## V3Ru3Rh2 [Pmmm]
r2SCAN results
orbital-resolved DOS at E_F for V 3d (eV⁻¹ per V atom): 1.07
orbital-resolved DOS at E_F for Ru 4d (eV⁻¹ per Ru atom): 0.77
orbital-resolved DOS at E_F for Rh 4d (eV⁻¹ per Rh atom): 0.56

## Zr5VFe4 [P4/mmm]
r2SCAN results
orbital-resolved DOS at E_F for Zr 4d (eV⁻¹ per Zr atom): 0.29
orbital-resolved DOS at E_F for V 3d (eV⁻¹ per V atom): 0.24
orbital-resolved DOS at E_F for Fe 3d (eV⁻¹ per Fe atom): 0.52

## BaInSe2 [P21/c]
r²SCAN+rVV10 results
orbital-resolved DOS at E_F for Ba 5d (eV⁻¹ per Ba atom): 0.032
orbital-resolved DOS at E_F for In 5s (eV⁻¹ per In atom): 0.18
orbital-resolved DOS at E_F for In 5p (eV⁻¹ per In atom): 0.068
orbital-resolved DOS at E_F for Se 4p (eV⁻¹ per Se atom): 0.083

## Ta2NiRh5 [Pbam]
r2SCAN results
orbital-resolved DOS at E_F for Ta 5d (eV⁻¹ per Ta atom): 0.16
orbital-resolved DOS at E_F for Ni 3d (eV⁻¹ per Ni atom): 0.95
orbital-resolved DOS at E_F for Rh 4d (eV⁻¹ per Rh atom): 0.70

## Hf2N [Pnnm]
r2SCAN results
orbital-resolved DOS at E_F for Hf 5d (eV⁻¹ per Hf atom): 0.47
orbital-resolved DOS at E_F for N 2p (eV⁻¹ per N atom): 0.087

## PtSn4 [Ccce]
r2SCAN results
orbital-resolved DOS at E_F for Pt 5d (eV⁻¹ per Pt atom): 0.16
orbital-resolved DOS at E_F for Sn 5s (eV⁻¹ per Sn atom): 0.070
orbital-resolved DOS at E_F for Sn 5p (eV⁻¹ per Sn atom): 0.23

## Sc6Sb2P [P-62m]
r2SCAN results
orbital-resolved DOS at E_F for Sc 3d (eV⁻¹ per Sc atom): 0.91
orbital-resolved DOS at E_F for Sb 5s (eV⁻¹ per Sb atom): 0.009
orbital-resolved DOS at E_F for Sb 5p (eV⁻¹ per Sb atom): 0.088
orbital-resolved DOS at E_F for P 3p (eV⁻¹ per P atom): 0.046

## Ca2Au3Sn5 [Cmc2_1]
r2SCAN results
orbital-resolved DOS at E_F for Ca 3d (eV⁻¹ per Ca atom): 0.24
orbital-resolved DOS at E_F for Au 5d (eV⁻¹ per Au atom): 0.088
orbital-resolved DOS at E_F for Sn 5s (eV⁻¹ per Sn atom): 0.093
orbital-resolved DOS at E_F for Sn 5p (eV⁻¹ per Sn atom): 0.37